First-principles data

crystal	case	method	remark	log10 of the surface reaction rate constant relative to the adsorbed state, k in s⁻¹, T = 250 °C
clean (110) surface of tungsten	reaction Al(iBu)3 → Al(iBu)2* + iBu* (Al(iBu)3 = triisobutylaluminium) at a full inhibitor layer of butanethiol (bound by BuSH → C4H9S* + ½ H2; 6.1 per nm²), less one molecule per cell,, surface cell area 1.48 nm², p = 10 Pa	transition-state theory on optB88-vdW//r²SCAN+rVV10	not checked against measurements; from a constrained structure, not a true saddle; the inhibitors move aside, over an unknown barrier; the reference layer relaxed to a lower form; with estimated vibrations	-53.7